Relaxed structures from a DFT study of Re on Hf's site in HfZrO4 (P21)

They can include metastable forms and reference structures, such as a clean host or a free molecule. Learned potentials proposed many of the starting structures, and made any amorphous part.

A periodic cell (Hf31O128ReZr32, charge -5), relaxed in r2SCAN:
192
Lattice="10.1016 -10.1551 -0.0009 -10.1016 -10.1551 0.0009 -10.097 0 -10.5312" pbc="T T T"
Hf -13.951 -15.223 -10.352
Hf -13.908 -10.161 -10.427
Hf -3.836 -10.159 -10.355
Hf -8.907 -10.121 -10.376
Hf -8.926 -15.177 -10.35
Hf -13.982 -5.098 -10.348
Hf -8.9 -5.057 -10.345
O -7.854 -16.807 -9.859
O -2.906 -11.995 -9.883
O -12.923 -11.979 -9.824
O -7.886 -11.911 -9.841
O -7.882 -6.888 -9.848
O -2.834 -6.87 -9.849
O -12.867 -6.809 -9.818
O -7.78 -1.809 -9.743
O -14.985 -8.744 -9.553
O -5.241 -13.949 -9.352
O -5.242 -8.875 -9.355
O -10.294 -13.903 -9.321
O -0.383 -11.49 -9.266
Re -18.934 -10.188 -9.278
O -10.26 -8.851 -9.343
O -10.28 -3.81 -9.349
O -5.222 -3.778 -9.333
O -10.271 -16.446 -9.164
O -0.3 -8.799 -9.244
O -15.287 -11.364 -9.145
O -10.267 -11.384 -9.148
O -5.246 -11.412 -9.13
O -10.239 -6.33 -9.121
O -5.209 -6.334 -9.124
O -5.17 -16.465 -9.038
O -17.31 -8.804 -8.926
O -12.98 -14.523 -8.6
O -2.876 -14.506 -8.604
O -7.915 -14.414 -8.61
O -12.906 -9.476 -8.621
O -2.905 -9.466 -8.624
O -7.927 -9.437 -8.619
O -7.921 -4.414 -8.611
Zr -8.828 -17.903 -8.152
Zr -13.966 -12.658 -8.062
Zr -3.841 -12.675 -8.09
Zr -8.902 -12.643 -8.067
Zr -13.957 -7.645 -8.074
Zr -8.889 -7.589 -8.068
Zr -3.813 -7.632 -8.086
Zr -8.955 -2.441 -8.102
Zr -16.535 -10.294 -7.762
Zr -11.24 -15.231 -7.741
Zr -6.245 -15.22 -7.733
Zr -1.045 -10.16 -7.744
Zr -11.255 -10.132 -7.743
Zr -6.208 -10.124 -7.743
Zr -6.221 -5.05 -7.733
Zr -11.266 -5.049 -7.749
O -12.247 -11.972 -7.193
O -2.158 -12.032 -7.185
O -7.199 -11.94 -7.18
O -12.222 -6.906 -7.209
O -7.174 -6.914 -7.216
O -2.158 -6.883 -7.19
O -7.241 -16.923 -7.097
O -7.178 -2.014 -7.12
O -9.907 -13.926 -6.678
O -4.864 -13.947 -6.671
O -15.004 -8.883 -6.719
O -9.905 -8.866 -6.694
O -4.864 -8.866 -6.692
O -4.839 -3.807 -6.665
O -9.921 -3.807 -6.648
O -14.966 -11.435 -6.46
O -9.887 -11.407 -6.494
O -4.837 -11.397 -6.48
O 0.212 -8.813 -6.524
O -9.88 -6.338 -6.472
O -4.837 -6.341 -6.459
O -4.83 -16.495 -6.435
O -9.956 -16.435 -6.422
O 0.148 -11.433 -6.38
O -2.197 -14.521 -5.962
O -12.312 -9.388 -5.986
O -7.244 -9.386 -5.995
O -2.2 -9.368 -5.973
O 2.813 -9.394 -6.007
O -2.19 -4.32 -5.963
O -7.254 -14.421 -5.943
O -7.205 -4.41 -5.928
Hf -6.223 -17.764 -5.49
Hf -11.268 -7.594 -5.453
Hf -11.269 -12.679 -5.446
Hf -6.209 -12.655 -5.435
Hf -1.187 -12.711 -5.433
Hf -6.21 -7.593 -5.441
Hf -1.156 -7.592 -5.441
Hf -6.212 -2.562 -5.411
Hf -8.91 -15.222 -5.103
Hf -3.884 -15.223 -5.097
Hf -13.993 -10.137 -5.134
Hf -8.922 -10.13 -5.124
Hf -3.849 -10.126 -5.114
Hf 1.138 -10.116 -5.098
Hf -8.921 -5.065 -5.101
Hf -3.858 -5.076 -5.101
O -2.835 -17.014 -4.573
O -7.886 -11.915 -4.562
O -2.837 -11.935 -4.563
O 2.214 -11.937 -4.559
O -7.898 -6.866 -4.593
O -2.845 -6.85 -4.556
O -2.864 -1.797 -4.593
O 2.217 -6.868 -4.547
O -5.246 -13.948 -4.067
O -0.187 -13.946 -4.056
O -10.29 -8.872 -4.136
O -5.229 -8.867 -4.112
O 4.848 -8.876 -4.098
O -5.23 -3.818 -4.055
O -0.185 -3.788 -4.07
O -0.21 -8.858 -4.012
O -0.18 -16.485 -3.87
O -10.305 -11.399 -3.948
O -5.209 -11.42 -3.891
O 4.867 -11.411 -3.868
O -5.234 -6.337 -3.855
O -5.214 -16.491 -3.848
O -0.171 -11.407 -3.834
O -0.163 -6.329 -3.841
O -2.896 -19.588 -3.377
O -2.878 -14.489 -3.357
O -7.956 -9.422 -3.405
O -2.869 -9.441 -3.357
O 2.164 -9.425 -3.36
O -7.945 -14.539 -3.323
O 2.169 -14.505 -3.349
O -2.878 -4.354 -3.348
Zr -3.843 -17.765 -2.806
Zr -3.875 -12.66 -2.807
Zr 1.205 -12.666 -2.805
Zr -8.944 -12.634 -2.788
Zr -8.916 -7.608 -2.793
Zr -3.884 -7.602 -2.786
Zr 1.2 -7.58 -2.796
Zr -3.881 -2.52 -2.806
Zr -6.231 -15.205 -2.468
Zr -1.174 -15.203 -2.469
Zr -11.242 -10.136 -2.468
Zr -6.281 -10.139 -2.453
Zr -1.162 -10.112 -2.474
Zr 3.876 -10.123 -2.483
Zr -1.183 -5.066 -2.462
Zr -6.235 -5.086 -2.43
O -2.187 -16.993 -1.925
O -7.173 -12.043 -1.948
O -2.169 -11.944 -1.913
O 2.891 -11.94 -1.927
O -7.223 -6.871 -1.929
O -2.14 -6.917 -1.931
O 2.909 -6.894 -1.92
O -2.228 -1.803 -1.933
O -4.806 -8.931 -1.514
O -10.076 -8.739 -1.548
O -4.839 -13.966 -1.412
O 0.168 -13.911 -1.416
O -9.965 -11.468 -1.373
O 0.225 -8.865 -1.4
O 5.228 -8.863 -1.428
O -4.868 -3.796 -1.406
O 0.198 -3.824 -1.405
O -4.849 -16.486 -1.189
O 0.201 -16.427 -1.213
O -4.838 -11.435 -1.216
O 0.208 -11.392 -1.202
O 5.226 -11.398 -1.214
O -4.857 -6.355 -1.172
O 0.213 -6.335 -1.19
O -7.208 -9.385 -0.854
O -2.19 -14.464 -0.7
O 2.826 -14.403 -0.734
O -2.138 -9.386 -0.705
O 2.863 -9.392 -0.715
O 7.87 -9.386 -0.728
O -2.208 -4.357 -0.72
O 2.878 -4.335 -0.687
Hf -1.124 -17.761 -0.193
Hf -6.211 -12.668 -0.183
Hf -1.158 -12.668 -0.18
Hf 3.89 -12.671 -0.172
Hf -1.148 -7.582 -0.164
Hf 3.905 -7.597 -0.175
Hf -1.151 -2.509 -0.247
Hf -6.339 -7.763 -0.115

A periodic cell (Hf15O64ReZr16, charge +3), relaxed in HSE06 with forces of up to 0.23 eV/Å left:
96
Lattice="-0.0046 0 10.5321 10.0993 0 5.2652 -0.0023 10.1551 5.266" pbc="T T T"
O 2.039 0.578 1.864
Zr 1.202 2.556 2.51
O 2.876 3.269 3.34
O 0.12 1.271 3.809
O 5.223 1.272 3.847
O 0.178 6.41 3.845
O 0.204 3.829 4.047
O 2.802 0.772 4.497
O 7.923 0.765 4.533
O 2.838 5.857 4.523
Hf 3.879 2.542 5.097
Hf 6.249 0.011 5.413
Hf 1.175 5.101 5.435
O 2.117 8.544 5.899
O 2.213 3.321 5.999
O 7.237 3.282 5.989
O 10.017 1.173 6.313
O 4.881 1.256 6.443
O 4.884 6.353 6.464
O 4.875 3.8 6.688
O 2.213 5.903 7.138
O 2.207 0.751 7.206
O 7.257 0.755 7.171
O 7.26 5.84 7.171
Zr 6.228 2.539 7.743
Zr 1.198 2.561 7.711
Zr 6.254 7.622 7.723
Zr 1.162 7.621 7.795
Zr 3.869 5.093 8.036
Zr 8.93 5.08 8.051
Zr 3.883 10.137 8.085
O 2.858 3.26 8.65
O 7.908 3.294 8.62
O 2.871 8.341 8.587
O 7.976 8.362 8.627
O 5.057 1.267 9.117
O 0.187 6.336 9.113
O 5.235 6.351 9.096
O 0.253 1.212 9.179
O 0.172 3.788 9.301
O 5.252 3.829 9.317
O 5.234 8.901 9.301
O 0.156 8.876 9.404
O 7.83 0.776 9.819
O 2.859 5.801 9.8
O 7.922 5.828 9.817
O 2.569 0.607 9.932
Hf 3.888 7.587 10.335
Hf 3.924 2.641 10.387
Hf 8.909 2.556 10.352
Hf 8.89 7.588 10.391
Re 1.129 0.008 10.733
Hf 1.193 5.02 10.674
Hf 6.247 5.088 10.692
Hf 1.174 10.138 10.728
O 2.242 8.379 11.237
O 2.194 3.228 11.262
O 7.229 3.278 11.252
O 7.262 8.38 11.264
O 4.771 1.264 11.738
O 9.903 1.269 11.748
O 4.875 6.354 11.736
O 9.92 6.384 11.755
O 4.862 3.819 11.926
O 9.921 3.827 11.928
O 4.9 8.882 11.921
O 9.979 8.954 11.989
O 2.196 5.774 12.414
O 7.232 5.813 12.445
O 7.185 0.725 12.459
Zr 6.222 2.55 13.003
Zr 1.258 7.54 12.962
Zr 6.242 7.602 13
Zr 3.896 10.094 13.219
Zr 8.876 0.014 13.31
Zr 3.885 5.092 13.335
Zr 8.919 5.086 13.319
Zr 8.845 10.116 13.409
O 7.919 3.256 13.872
O 2.891 8.334 13.86
O 7.933 8.322 13.898
O 5.22 6.366 14.396
O 5.227 3.821 14.582
O 5.23 8.892 14.577
O 0.229 9.007 14.814
O 7.907 5.803 15.08
Hf 8.879 2.565 15.593
Hf 3.887 7.609 15.611
Hf 8.912 7.57 15.677
Hf 6.23 5.073 15.975
Hf 6.178 10.154 15.978
O 7.253 8.394 16.524
O 9.944 6.293 16.984
O 9.909 3.727 17.218
O 4.84 8.873 17.197
O 9.977 8.858 17.318

A periodic cell (Hf15O64ReZr16, charge +2, net moment 1 μB), relaxed in HSE06 with forces of up to 0.27 eV/Å left:
96
Lattice="-0.0046 0 10.5321 10.0993 0 5.2652 -0.0023 10.1551 5.266" pbc="T T T"
O 2.057 0.597 1.851
Zr 1.177 2.557 2.492
O 2.873 3.257 3.334
O 0.139 1.274 3.834
O 5.227 1.267 3.848
O 0.174 6.384 3.846
O 0.196 3.822 4.054
O 2.814 0.759 4.497
O 7.923 0.751 4.55
O 2.843 5.842 4.537
Hf 3.874 2.538 5.093
Hf 6.241 0.006 5.425
Hf 1.172 5.096 5.438
O 2.134 8.513 5.904
O 2.208 3.31 5.994
O 7.243 3.275 5.987
O 10.006 1.212 6.392
O 4.869 1.261 6.452
O 4.877 6.351 6.462
O 4.874 3.803 6.689
O 2.198 0.746 7.179
O 7.24 0.747 7.182
O 7.244 5.824 7.178
O 2.204 5.887 7.151
Zr 6.224 2.54 7.742
Zr 1.193 2.553 7.729
Zr 6.252 7.618 7.727
Zr 1.159 7.626 7.766
Zr 3.869 5.093 8.044
Zr 8.919 5.086 8.062
Zr 3.887 10.135 8.079
O 2.864 3.265 8.638
O 7.91 3.284 8.621
O 2.868 8.338 8.585
O 7.967 8.355 8.615
O 5.092 1.268 9.12
O 0.185 6.345 9.11
O 5.23 6.351 9.1
O 0.259 1.227 9.192
O 0.174 3.797 9.317
O 5.242 3.821 9.326
O 5.23 8.898 9.309
O 0.169 8.884 9.362
O 7.853 0.765 9.816
O 2.853 5.807 9.808
O 7.914 5.835 9.822
O 2.617 0.636 9.856
Hf 3.877 7.596 10.347
Hf 8.912 2.55 10.361
Hf 3.902 2.61 10.383
Hf 8.921 7.622 10.375
Re 1.165 0.003 10.747
Hf 1.182 5.046 10.69
Hf 6.24 5.087 10.696
Hf 1.168 10.147 10.716
O 2.219 8.374 11.236
O 2.19 3.249 11.259
O 7.234 3.278 11.253
O 7.254 8.368 11.25
O 4.786 1.258 11.739
O 4.869 6.353 11.733
O 9.915 6.379 11.749
O 9.902 1.274 11.759
O 4.859 3.81 11.931
O 9.924 3.824 11.941
O 4.887 8.887 11.934
O 9.956 8.947 11.939
O 2.181 5.789 12.434
O 7.201 0.72 12.465
O 7.223 5.803 12.454
Zr 6.228 2.544 13.004
Zr 1.222 7.584 12.991
Zr 6.238 7.611 13
Zr 8.912 0.012 13.34
Zr 3.872 5.088 13.331
Zr 8.915 5.083 13.326
Zr 3.872 10.111 13.259
Zr 8.877 10.139 13.369
O 7.925 3.249 13.88
O 2.904 8.317 13.85
O 7.937 8.334 13.878
O 5.219 6.36 14.389
O 5.227 3.815 14.586
O 5.235 8.89 14.587
O 0.254 8.966 14.72
O 7.905 5.811 15.083
Hf 8.907 2.542 15.617
Hf 3.883 7.612 15.613
Hf 8.918 7.59 15.655
Hf 6.227 5.071 15.971
Hf 6.197 10.151 15.98
O 7.249 8.377 16.513
O 9.929 6.32 16.993
O 9.905 3.763 17.223
O 4.854 8.871 17.206
O 9.952 8.874 17.274

A periodic cell (Hf15O64ReZr16, charge +1, net moment 2 μB), relaxed in HSE06 with forces of up to 0.21 eV/Å left:
96
Lattice="-0.0046 0 10.5321 10.0993 0 5.2652 -0.0023 10.1551 5.266" pbc="T T T"
O 2.139 0.7 1.852
Zr 1.194 2.546 2.47
Zr 3.869 -0.001 2.792
O 2.872 3.263 3.344
O 0.156 1.276 3.841
O 5.222 1.27 3.85
O 0.173 6.372 3.847
O 0.189 3.819 4.059
O 2.83 0.751 4.515
O 7.917 0.741 4.555
O 2.848 5.837 4.552
Hf 3.871 2.54 5.099
Hf 1.17 0.003 5.439
Hf 6.227 0.005 5.431
Hf 1.174 5.086 5.436
O 2.165 8.511 5.937
O 2.199 3.296 5.992
O 7.24 3.272 5.984
O 9.979 1.211 6.421
O 4.859 1.268 6.467
O 4.87 6.354 6.467
O 4.871 3.811 6.688
O 2.174 0.733 7.177
O 7.232 0.737 7.184
O 7.23 5.808 7.187
O 2.193 5.867 7.162
Zr 1.189 2.547 7.741
Zr 6.219 2.54 7.743
Zr 6.244 7.62 7.73
Zr 1.17 7.625 7.755
Zr 8.892 -0.001 8.083
Zr 3.863 5.087 8.059
Zr 8.914 5.08 8.064
O 2.864 3.262 8.625
O 7.912 3.268 8.619
O 2.87 8.34 8.587
O 7.959 8.344 8.605
O 5.152 1.26 9.121
O 5.225 6.348 9.107
O 0.178 6.353 9.108
O 0.243 1.236 9.2
O 0.177 3.805 9.323
O 5.224 3.804 9.333
O 0.179 8.89 9.327
O 5.232 8.894 9.313
O 7.885 0.748 9.818
O 2.848 5.82 9.812
O 7.909 5.822 9.824
O 2.734 0.667 9.854
Hf 3.857 2.542 10.377
Hf 8.917 2.548 10.364
Hf 3.873 7.612 10.354
Hf 8.918 7.621 10.357
Hf 1.179 5.066 10.697
Hf 6.226 5.074 10.698
O 2.198 8.367 11.233
O 7.247 8.362 11.241
O 2.19 3.285 11.253
O 7.238 3.276 11.25
O 4.842 1.266 11.742
O 4.861 6.352 11.734
O 9.914 6.375 11.742
O 9.903 1.279 11.764
O 4.859 3.804 11.943
O 9.926 3.822 11.948
O 4.872 8.893 11.944
O 9.952 8.934 11.905
O 2.171 5.798 12.447
O 7.217 0.713 12.462
O 7.216 5.797 12.457
Zr 6.23 2.54 13.002
Zr 1.197 7.612 12.992
Zr 6.232 7.618 12.994
Zr 8.92 0.011 13.344
Zr 3.863 5.085 13.329
Zr 8.909 5.081 13.327
Zr 3.839 10.136 13.316
O 7.932 3.244 13.879
O 2.896 8.308 13.857
O 7.94 8.336 13.863
O 5.218 6.358 14.387
O 5.23 3.813 14.591
O 0.246 8.94 14.638
O 5.237 8.885 14.589
O 7.907 5.81 15.088
Hf 8.913 2.539 15.627
Hf 3.88 7.62 15.619
Hf 8.918 7.605 15.64
Hf 6.226 5.073 15.971
Re 1.148 10.13 16.011
Hf 6.215 10.152 15.975
O 7.238 8.355 16.504
O 9.916 6.335 16.999
O 9.908 3.775 17.22
O 4.862 8.882 17.208
O 9.927 8.886 17.229

A periodic cell (Hf15O64ReZr16, net moment 3 μB), relaxed in HSE06 with forces of up to 0.12 eV/Å left:
96
Lattice="-0.0046 0 10.5321 10.0993 0 5.2652 -0.0023 10.1551 5.266" pbc="T T T"
O 2.176 0.68 1.931
Zr 1.166 2.553 2.432
Zr 3.908 0.003 2.81
O 2.867 3.242 3.316
O 0.154 1.286 3.788
O 5.229 1.281 3.849
O 0.182 6.391 3.855
O 0.186 3.835 4.04
O 2.857 0.741 4.541
O 7.869 0.746 4.544
O 2.866 5.796 4.555
Hf 3.86 2.545 5.092
Hf 1.181 0.005 5.419
Hf 6.216 0.018 5.439
Hf 1.171 5.09 5.433
O 2.182 3.291 5.947
O 2.207 8.276 5.948
O 7.23 3.267 5.966
O 9.975 1.259 6.374
O 4.849 1.279 6.471
O 4.88 6.341 6.464
O 4.865 3.812 6.684
O 2.159 0.728 7.184
O 7.226 0.746 7.182
O 2.168 5.787 7.197
O 7.229 5.808 7.18
Zr 6.216 2.547 7.73
Zr 1.153 2.557 7.714
Zr 6.245 7.615 7.732
Zr 1.195 7.584 7.782
Zr 8.9 0.015 8.057
Zr 3.867 5.069 8.069
Zr 8.919 5.1 8.061
O 2.861 3.252 8.606
O 7.907 3.287 8.597
O 2.881 8.343 8.602
O 7.951 8.329 8.608
O -0.002 1.407 8.926
O 5.168 1.264 9.117
O 5.227 6.347 9.109
O 0.17 6.368 9.129
O 5.215 3.805 9.329
O 0.177 3.857 9.32
O 0.179 8.901 9.335
O 5.245 8.892 9.322
O 7.877 0.759 9.794
O 2.842 5.833 9.816
O 7.911 5.83 9.819
O 2.759 0.696 9.87
Hf 8.915 2.558 10.338
Hf 3.83 2.522 10.361
Hf 3.875 7.618 10.365
Hf 8.931 7.644 10.357
Hf 6.213 0.013 10.699
Hf 1.162 5.091 10.705
Hf 6.225 5.076 10.691
O 2.186 3.307 11.242
O 7.233 3.282 11.23
O 2.195 8.36 11.239
O 7.257 8.381 11.25
O 9.918 1.275 11.639
O 4.84 1.27 11.741
O 4.86 6.353 11.727
O 9.911 6.371 11.745
O 4.862 3.811 11.94
O 9.895 3.826 11.93
O 4.863 8.894 11.951
O 9.964 8.893 11.965
O 7.212 0.754 12.435
O 7.217 5.817 12.44
O 2.161 5.815 12.46
Zr 6.223 2.562 12.995
Zr 1.188 7.647 13.012
Zr 6.231 7.63 12.989
Zr 8.907 0.032 13.307
Zr 3.851 5.075 13.317
Zr 8.904 5.099 13.326
Zr 3.817 10.15 13.342
O 7.875 3.33 13.879
O 2.898 8.314 13.868
O 7.933 8.354 13.868
O 5.227 6.345 14.364
O 5.206 3.817 14.59
O 5.252 8.886 14.587
O 0.218 8.984 14.663
O 7.895 5.849 15.087
Hf 8.93 2.525 15.584
Hf 3.923 7.586 15.604
Hf 8.917 7.632 15.637
Hf 6.238 5.054 15.958
Re 1.241 9.987 16.169
O 7.248 8.384 16.516
O 9.904 6.364 17.011
O 9.899 3.812 17.204
O 4.868 8.881 17.208
O 9.93 8.898 17.231

A periodic cell (Hf15O64ReZr16, charge -1, net moment 2 μB), relaxed in HSE06 with forces of up to 0.15 eV/Å left:
96
Lattice="-0.0046 0 10.5321 10.0993 0 5.2652 -0.0023 10.1551 5.266" pbc="T T T"
O 2.253 0.794 1.945
Zr 1.184 2.558 2.435
Zr 3.903 0.01 2.812
O 2.878 3.24 3.332
O 0.178 1.295 3.808
O 5.238 1.274 3.86
O 0.177 6.375 3.857
O 0.192 3.834 4.046
O 2.881 0.73 4.578
O 7.875 0.73 4.566
O 2.889 5.758 4.555
Hf 3.868 2.542 5.104
Hf 1.19 0.004 5.42
Hf 6.21 0.006 5.449
Hf 1.188 5.09 5.443
O 2.168 8.121 5.882
O 2.184 3.275 5.956
O 7.235 3.251 5.974
O 9.98 1.239 6.419
O 4.85 1.277 6.487
O 4.883 6.326 6.464
O 4.871 3.804 6.694
O 2.147 0.706 7.211
O 7.221 0.718 7.192
O 2.166 5.755 7.214
O 7.224 5.789 7.188
Zr 1.155 2.548 7.721
Zr 6.215 2.529 7.743
Zr 6.234 7.605 7.73
Zr 1.189 7.655 7.704
Zr 8.926 0.021 8.061
Zr 3.854 5.051 8.081
Zr 8.919 5.089 8.064
O 2.872 3.214 8.615
O 7.921 3.259 8.597
O 7.938 8.31 8.603
O 2.881 8.36 8.603
O 5.19 1.252 9.127
O 5.22 6.338 9.109
O 0.172 6.397 9.125
O 5.212 3.782 9.348
O 0.191 3.864 9.323
O 0.171 8.928 9.321
O 5.247 8.883 9.318
O 7.894 0.751 9.802
O 2.85 5.826 9.826
O 7.902 5.795 9.818
O 2.813 0.64 9.928
Hf 8.93 2.554 10.348
Hf 8.916 7.63 10.348
Hf 3.806 2.468 10.389
Hf 3.865 7.62 10.363
Hf 6.228 0.001 10.7
Hf 1.16 5.116 10.703
Hf 6.216 5.061 10.7
O 2.192 3.337 11.241
O 7.243 3.271 11.237
O 2.176 8.341 11.234
O 7.198 8.334 11.223
O 9.927 1.268 11.648
O 4.849 6.342 11.728
O 9.911 6.344 11.739
O 4.893 1.265 11.752
O 9.901 3.817 11.936
O 9.802 8.836 11.921
O 4.875 3.796 11.96
O 4.842 8.895 11.953
O 7.234 0.732 12.449
O 7.219 5.803 12.446
O 2.151 5.809 12.474
Zr 6.245 2.549 13.004
Zr 1.175 7.649 13.031
Zr 6.228 7.627 12.982
Zr 8.924 0.013 13.331
Zr 3.848 5.063 13.316
Zr 8.921 5.108 13.333
Zr 3.805 10.146 13.383
O 7.891 3.325 13.895
O 2.91 8.288 13.852
O 7.916 8.348 13.874
O 10.084 1.421 14.193
O 5.232 6.332 14.362
O 5.221 3.804 14.599
O 5.258 8.875 14.585
O 0.207 8.957 14.667
O 7.907 5.842 15.095
Hf 8.944 2.511 15.597
Hf 3.93 7.567 15.598
Hf 8.922 7.638 15.625
Hf 6.25 5.041 15.96
Re 1.235 9.904 16.306
O 7.238 8.364 16.517
O 9.894 6.367 17.018
O 9.899 3.81 17.198
O 4.849 8.873 17.203
O 9.926 8.898 17.226

A periodic cell (Hf15O64ReZr16, charge -2, net moment 1 μB), relaxed in HSE06:
96
Lattice="-0.0046 0 10.5321 10.0993 0 5.2652 -0.0023 10.1551 5.266" pbc="T T T"
O 2.276 0.996 1.938
Zr 1.147 2.631 2.437
O 2.864 3.273 3.342
O 0.188 1.319 3.822
O 5.205 1.258 3.825
O 0.181 6.38 3.867
O 0.172 3.86 4.06
O 2.861 0.695 4.55
O 7.87 0.738 4.559
O 2.909 5.723 4.561
Hf 3.859 2.516 5.072
Hf 1.178 0.013 5.427
Hf 1.193 5.103 5.457
O 2.105 7.932 5.832
O 2.171 3.245 5.94
Re 1.36 9.871 5.885
O 7.236 3.252 5.967
O 4.85 1.269 6.466
O 9.976 1.272 6.468
O 4.869 6.315 6.475
O 4.868 3.792 6.696
O 2.149 0.706 7.209
O 7.225 0.721 7.18
O 2.144 5.681 7.242
O 7.212 5.79 7.193
Zr 6.223 2.524 7.733
Zr 1.157 2.558 7.722
Zr 6.226 7.612 7.739
Zr 1.191 7.65 7.681
Zr 8.952 0.041 8.041
Zr 3.781 10.105 7.984
Zr 3.863 5.042 8.09
Zr 8.906 5.114 8.078
O 2.878 3.197 8.612
O 7.916 3.272 8.597
O 2.913 8.283 8.591
O 7.943 8.313 8.606
O 0 1.424 8.945
O 5.211 1.258 9.108
O 5.232 6.33 9.118
O 0.163 6.403 9.14
O 0.189 3.87 9.329
O 0.17 8.943 9.324
O 5.248 8.873 9.307
O 5.206 3.782 9.358
O 7.902 0.757 9.797
O 2.858 5.82 9.837
O 7.899 5.804 9.826
O 2.861 0.642 9.92
Hf 3.797 2.467 10.4
Hf 8.928 2.559 10.352
Hf 3.876 7.617 10.365
Hf 8.948 7.652 10.351
Hf 1.153 5.145 10.704
Hf 6.22 5.053 10.707
Hf 6.193 10.153 10.69
O 7.243 3.268 11.238
O 2.191 3.389 11.232
O 2.175 8.343 11.228
O 7.211 8.339 11.222
O 4.905 1.245 11.72
O 9.922 1.279 11.663
O 4.854 6.336 11.73
O 9.884 6.338 11.752
O 9.898 3.818 11.941
O 9.819 8.849 11.922
O 4.849 8.891 11.944
O 4.876 3.78 11.975
O 7.247 0.721 12.444
O 2.145 5.824 12.485
O 7.212 5.799 12.458
Zr 6.233 2.518 13.016
Zr 6.236 7.633 12.982
Zr 1.17 7.673 13.045
Zr 8.942 0.016 13.347
Zr 3.847 5.063 13.317
Zr 8.918 5.105 13.343
Zr 3.816 10.154 13.386
O 2.925 8.289 13.846
O 7.888 3.317 13.892
O 7.919 8.352 13.871
O 5.235 6.335 14.368
O 5.221 3.796 14.603
O 5.265 8.881 14.575
O 0.232 8.949 14.652
O 7.897 5.843 15.103
Hf 8.956 2.505 15.61
Hf 3.917 7.561 15.595
Hf 8.923 7.647 15.62
Hf 6.235 5.04 15.965
Hf 6.237 10.153 15.954
O 7.239 8.357 16.518
O 9.886 6.396 17.034
O 9.876 3.853 17.186
O 4.85 8.843 17.176
O 9.922 8.912 17.222

A periodic cell (Hf15O64ReZr16, charge -3), relaxed in HSE06 with forces of up to 0.14 eV/Å left:
96
Lattice="-0.0046 0 10.5321 10.0993 0 5.2652 -0.0023 10.1551 5.266" pbc="T T T"
O 2.359 1.131 1.87
Zr 1.146 2.666 2.429
O 2.855 3.3 3.359
O 0.241 1.347 3.836
O 5.205 1.271 3.84
O 0.181 6.386 3.873
O 0.169 3.878 4.063
O 2.86 0.674 4.538
O 7.866 0.754 4.555
O 2.918 5.726 4.573
Hf 3.865 2.509 5.066
Hf 1.175 0.023 5.436
Hf 6.195 0.007 5.429
Hf 1.204 5.106 5.466
O 2.113 7.901 5.832
O 2.17 3.229 5.939
O 7.237 3.267 5.967
Re 1.36 9.856 6.068
O 4.846 1.269 6.473
O 9.964 1.331 6.455
O 4.859 6.317 6.491
O 4.874 3.788 6.712
O 2.148 0.707 7.214
O 7.246 0.731 7.166
O 7.207 5.801 7.2
O 2.146 5.641 7.258
Zr 6.24 2.505 7.737
Zr 1.16 2.566 7.727
Zr 6.208 7.624 7.749
Zr 1.198 7.667 7.665
Zr 9.053 0.048 8.013
Zr 3.696 10.053 7.96
Zr 3.816 0.009 8.144
Zr 3.867 5.03 8.116
Zr 8.902 5.131 8.084
O 2.88 3.178 8.627
O 7.919 3.284 8.596
O 2.933 8.21 8.611
O 7.924 8.315 8.61
O 0.004 1.437 8.952
O 5.227 1.261 9.109
O 5.242 6.327 9.136
O 0.155 6.417 9.15
O 0.191 3.886 9.332
O 5.239 8.877 9.307
O 5.194 3.776 9.387
O 0.154 8.949 9.36
O 7.928 0.773 9.79
O 7.897 5.798 9.835
O 2.884 0.632 9.926
O 2.868 5.814 9.857
Hf 8.938 7.647 10.348
Hf 3.765 2.436 10.437
Hf 8.933 2.564 10.352
Hf 3.884 7.619 10.386
Hf 6.265 0.013 10.678
Hf 6.214 5.043 10.719
Hf 1.148 5.179 10.708
O 7.249 3.27 11.239
O 2.188 3.445 11.232
O 2.173 8.346 11.235
O 7.193 8.332 11.213
O 4.943 1.246 11.71
O 9.922 1.289 11.67
O 4.852 6.331 11.746
O 9.893 6.335 11.753
O 9.901 3.823 11.946
O 9.756 8.83 11.922
O 4.883 3.779 12.006
O 4.849 8.897 11.952
O 7.265 0.72 12.445
O 2.139 5.842 12.501
O 7.217 5.807 12.463
Zr 6.229 2.502 13.027
Zr 6.247 7.647 12.989
Zr 1.165 7.691 13.062
Zr 3.847 5.074 13.328
Zr 8.921 5.116 13.346
Zr 8.95 0.02 13.364
O 7.887 3.327 13.884
O 2.928 8.291 13.852
O 7.915 8.351 13.879
O 5.239 6.346 14.382
O 5.216 3.806 14.619
O 5.271 8.893 14.577
O 0.2 8.944 14.657
O 7.896 5.84 15.113
Hf 8.954 2.527 15.608
Hf 3.92 7.58 15.605
Hf 8.911 7.658 15.624
Hf 6.228 5.048 15.978
O 7.234 8.363 16.526
O 9.879 6.421 17.048
O 9.871 3.89 17.184
O 4.851 8.845 17.174
O 9.923 8.928 17.236
